Formula; Space group; Case; Functional; Remark; Result
CCHCHCC/Cu(111); -; -; rev-vdW-DF2; -; "q_Bader(ads) -1.04 e; work function shift on adsorption at 1 adsorbate per 0.9 nm² -0.46 eV; harmonic ν_max of the adsorbate 3055 1/cm"
tetragonal (P42/nmc) Hf0.5Zr0.5O2 with Be on 3.12% of the cation sites and compensating vacancies on 1.56% of the O sites; -; clamped to the polar phase's (001) plane at +2% biaxial strain, in its own lowest orientation, one quasi-random Zr16Hf15BeO63 cell; r²SCAN+rVV10; the tetragonal cell is distorted, and is tetragonal only on average; "effective coordination number of O 3.0; average bond length lav of O 2.107 angstrom"
2-atom W cluster on hydroxylated α-Al2O3(0001), with 15.3 bridging OH per nm²; -; most stable isomer not lying flat on the surface; r²SCAN+rVV10; may include a change of the surface itself; "d_min(W-W) in the cluster 2.14 angstrom; nearest-neighbour distance to surface O 2.29 angstrom; overall charge state of the cluster from Bader charge analysis 0.04 e; net spin magnetisation of the cluster by Hirshfeld partitioning 0.1 Bohr magnetons; adhesion energy of the cluster to the support, without cluster relaxation energy (positive = attractive) 1.74 eV"
Ba-Pd compound Ba2Pd; Pnma; r2SCAN cell and atomic positions, with c > a > b; PBEsol; -; "ballistic conductance per unit area across the (001) plane 0.145 ×10¹⁵ S/m²; ballistic conductance per unit area across the (100) plane 0.237 ×10¹⁵ S/m²; ballistic conductance per unit area across the (010) plane 0.210 ×10¹⁵ S/m²; ballistic conductance per unit area across the (110) plane 0.230 ×10¹⁵ S/m²; ballistic conductance per unit area across the (101) plane 0.218 ×10¹⁵ S/m²; ballistic conductance per unit area across the (011) plane 0.198 ×10¹⁵ S/m²"
CH2* dissociation to CH* + H* at the (10-11) surface of ruthenium; -; -; rev-vdW-DF2; this method missed its lab check; barrier height from the adsorbed reactant to the transition state 0.11 eV
Mn at the Σ5 (001) twist boundary in face-centred cubic Ir; -; 1 solute atom per 0.74 nm²; PBEsol; only its sign in r2SCAN was checked against measurements; Rice-Wang strengthening energy per solute atom (positive = strengthening, negative = embrittling), solute left at its as-cleaved site -0.02 eV
near-interface V_O in a HfO2/SiO2/Si(110) heterostructure; -; 0.6 Å into the amorphous SiO2 from interface 2, the first interface of SiO2 with HfO2, at a site bonded to 2 Hf + 1 Si; HSE06; "one site in one model; this method missed its lab check"; isotropic Hf-177 hyperfine coupling constant of the atom with the largest spin density, charge state +1 135.5 MHz
clean Si(001)-2×1, strained by +1.5% in its plane; -; "reaction SiHCl3(g) → SiHCl2* + Cl* (dissociative adsorption; the two halves go to the two atoms of one dimer) at whichever two nearby dimer atoms give the lowest path (bare Si and bare Si), 2.44 nm² cell"; rev-vdW-DF2//r²SCAN+rVV10; "r2SCAN+rVV10 missed its lab check on barriers; a barrierless path may exist"; "activation barrier relative to the adsorbed state 0.14 eV; ΔETS with reactants at infinite separation as reference -0.25 eV; reverse activation energy 2.07 eV; overall reaction barrier, maximum energy rise from any state to a subsequent state 0.14 eV"